At the binary-encounter-Bethe (BEB) theory on G0W0 levels//ωB97X-D3(BJ) level, gaseous InMe2(NEtMe) (name: (ethylmethylamido)dimethylindium) (remark: not checked against measurements) shows an electron collisional ionisation rate coefficient in a Maxwellian plasma with kT_e = 2 eV of 8.7e-16 m³/s, an electron collisional ionisation rate coefficient in a Maxwellian plasma with kT_e = 3 eV of 5.8e-15 m³/s, an electron collisional ionisation rate coefficient in a Maxwellian plasma with kT_e = 5 eV of 3.4e-14 m³/s and an electron collisional ionisation rate coefficient in a Maxwellian plasma with kT_e = 10 eV of 1.7e-13 m³/s.